DFT results

LDA on PBEsol geometries predicts that Br randomly substituted for Mo in molybdenum (Im-3m) (concentration of 6.0 per 100 host sites) has a DOS at E_F of 0.64 states/(eV atom).

ωB97M-V/C-PCM//B3LYP-D4 predicts that Si–O scission in Si(OH)3-OH by HF2⁻(aq) (plus 4 explicit H2O, etchant conc. 1 M, proceeding associatively) (remark: this method missed its lab check; the change with temperature is unreliable) has a log10(k_Eyring/s⁻¹) per bond at 80 °C with 1 mol/L etchant of 3.2.

HSE06 on r2SCAN+rVV10 geometries predicts that the antipolar Pbca phase of Hf0.5Zr0.5O2 with Ba and W substituted on 3.12% and 3.12% of the cation sites, respectively (fully relaxed Hf15Zr15BaWO64 supercell, one special quasi-random structure) (remark: not checked against measurements) has an energy relative to the polar orthorhombic Pca2_1 phase of -10.3 meV per formula unit.

hybrid DFT (HSE06) predicts that La on Zr's site next to N on O's site in monoclinic ZrO2 (P21/c) (charge +1, spin 1/2, on the O site with 3 Zr at a mean 2.09 Å, about C1 symmetry, nucleus: O with 3 Zr at 2.08 to 2.12 Å, 2.7 Å from the atom with the most spin) has an oxygen-17 hyperfine interaction tensor eigenvalue closest to zero of -5.36 MHz, a principal component of A(¹⁷O) with the second-largest magnitude of -5.42 MHz, a ¹⁷O A-tensor eigenvalue of largest magnitude of -19.7 MHz and a core spin-polarisation contribution to A_iso(¹⁷O) of 3.74 MHz.

HSE06 on r2SCAN geometries predicts that an O atom (bonded to 4 Zn at 1.90 to 1.98 Å) in amorphous oxide of Ga and Zn in the atomic ratio 1:1 (melt-quench model no. 4, without defects) (remark: such values missed their lab check; a learned potential made the glass) has a ¹⁷O NMR quadrupolar coupling parameter C_Q of -1.38 MHz.

rev-vdW-DF2 predicts that SiH4 on Si-terminated TaSi2(10-12) with 7.9 preadsorbed CH3 per nm² (surface cell area 1.53 nm²) (remark: the surface itself rearranges; the layer rearranges into a higher form than its reference, and a lower one may exist; it may split as it lands; the layer has a lower arrangement that the search missed) has a nearest surface Ta distance from adsorbate Si of 2.63 Å, a shortest adsorbate-surface Si-Si bond length of 2.67 Å, a nearest surface Ta distance from adsorbate H of 1.89 Å and a maximum Si-H bond length within the adsorbate of 1.89 Å.

DFT (PBEsol) predicts that TiO2:Be,Sb (rutile, 1 Be_Ti + 2 Sb_Ti in 16 f.u.) (lowest-energy configuration found, relaxed to zero stress, space group P1, ideal rutile axes with a ≤ b, single domain at 0 K and constant strain) (remark: the same calculation in r2SCAN+rVV10 missed its lab check; the rutile cell is partly reconstructed; the rutile cell can't hold a distortion that may lower it; the cell is polar, so this may be a frozen ferroelectric's response; undoped rutile TiO2 comes out much too soft) has an isotropic average of the static dielectric tensor of 135, an ε_s along a of 92.4, a static relative permittivity along the b axis of 100 and a c-axis static dielectric constant of 212.

r2SCAN ΔSCF on r2SCAN+rVV10 geometries predicts that a surface O atom (bonded to 2 Ti, and to Ta of the adsorbate; level with the adsorbate-free surface's top heavy atom; one of 2 alike) beside the adsorbed product of the step Ta(NMe2)5 → Ta(NMe2)4* + NMe2* on bare anatase TiO2(101) (coverage 0.86 per nm²) (remark: its lab check passed, but had no case like this; the product may have lower forms) has an O 1s BE (vs. E_vac of the adsorbate-free surface, one-point calibration to experiment) of 535.80 eV, an O 1s relative binding energy (substrate line set to zero) of 0.22 eV, an initial-state contribution to the O 1s core-level shift relative to the substrate peak of 0.10 eV and a final-state contribution to the O 1s core-level shift relative to the substrate peak of 0.12 eV.

hybrid DFT (HSE06) gives the (Al_Zr–Ta_Hf) defect complex in ordered Hf0.5Zr0.5O2 (Pc) (polar orthorhombic phase, Hf and Zr in alternate (001) planes, charge -1, spin 1/2, about C1 symmetry, nucleus: Al with 5 O at 1.82 to 2.06 Å, part of the defect, 3.86 Å from the atom with the most spin) (remark: the isotropic part lacks core polarization) an isotropic component of the aluminum-27 hyperfine interaction of 0.04 MHz and a ²⁷Al anisotropic hyperfine constant b (A∥ = a + 2b) of 0.32 MHz.

HSE06-D3(BJ)//r2SCAN+rVV10 predicts that the etch step Br(g) → Br (on the site's own Si), with the surface's Si-Si parted (the first reaction of Br• near the Si-Si chain bond of (*Si)(*SiF)SiF2; once the site has reacted with 1 F2) on F-terminated Si(110) with one F per top-layer Si atom (1.25 nm² surface cell) (remark: not checked against measurements; without the halogen atom's spin-orbit coupling) has a reaction energy from the separated reactants to the product of -1.66 eV.

r2SCAN+rVV10 gives the reaction Si-O + H2S → Si-SH + H-O of one molecule with one Si-O bond in organosilicate glass (SiCOH) with one methyl group to three Si (modelled as Si30C10O55H30) (at one 1.62 Å bond picked as typical, with the attacked Si bonded to 4 O, and the leaving O to 2 Si at an angle of 136° to the bond) (remark: this method missed its lab check on reaction energies; the glass is a bond-switching model) a free energy change of the reaction at 25 °C with every gaseous species at 1 bar of 1.87 eV, a free energy change of the reaction at 400 °C with every gaseous species at 1 bar of 2.49 eV and a free energy change of the reaction at 900 °C with every gaseous species at 1 bar of 3.28 eV.

hybrid DFT (HSE06) gives the (V_Zn–V_Zn) defect complex in zinc telluride (F-43m) (lowest-energy structure taken separately for each charge) (remark: not checked against measurements) a relaxation volume of the defect with charge -2, electron chemical potential at the VBM of -18.8 Å³, a ΔV_rel (q = -2, E_F = E_C) of -53.9 Å³, a biaxial strain coefficient of the defect formation energy ((001) plane, tensile positive), lowest value over all orientations, charge state -2, Fermi energy at the valence-band edge of 24 meV/%, a maximum dE_f/dε over defect orientations for biaxial tensile strain in the (001) plane, q = -2, E_F at the VBM of 108 meV/%, a strain derivative of the defect formation energy for uniaxial stress along [110] (tensile strain positive), charge state -2, E_F at the VBM, minimum over defect orientations of 6 meV/% and a max. dE_f/dε over orientations (uniaxial stress ∥ [110], tensile ε > 0, q = -2, E_F = E_VBM) of 85 meV/%.

ωB97M-V//ωB97X-D3(BJ) gives the vapor-phase conversion of Al(CH3)2Cl and SiCl(CH3)3 into Al(CH3)Cl2 and Si(CH3)4 by exchange of ligands a κ_Eck at 100 °C for the highest-lying TS of 1, a κ_Eck at 200 °C for the highest-lying TS of 1, a κ_Eck at 300 °C for the highest-lying TS of 1 and a κ_Eck at 400 °C for the highest-lying TS of 1.

RPBE on rescaled r2SCAN geometries predicts that a freestanding 1.01-nm-diameter nanowire oriented along the [0001] direction of niobium disilicide (P6222) (36-atom Nb12Si24 repeat unit) (remark: this method missed its lab check on elements' work functions; partly reconstructed from the ideal cut) has a work function of 4.05 eV.

r2SCAN on HSE06 geometries predicts that the point defect Co_Si in beta-silicon carbide (3C polytype, charge 0, spin 1/2, about Cs symmetry, nucleus: Si with 4 C at 1.87 to 1.89 Å, 3.13 Å from the atom with the most spin, mean of 2 alike) (remark: the isotropic part lacks core polarization) has a Si-29 contact hyperfine constant of -19.4 MHz and an axial component b of the ²⁹Si hyperfine tensor (A∥ = a + 2b) of -1.75 MHz.

optB88-vdW//rev-vdW-DF2 gives Ru(acac)3* ⟶ Ru(CH3C(O)CHC(CH2)O)(acac)2* + H* over Ru(10-15) at a precoverage of 5.9 CO nm⁻² (1.69 nm² cell, acac: acetylacetonate) (remark: the same calculation in rev-vdW-DF2 missed its lab check on clean surfaces' barriers; any barrier to entering the layer is left out) an E_TS − E(gas-phase reactant) of -4.05 eV.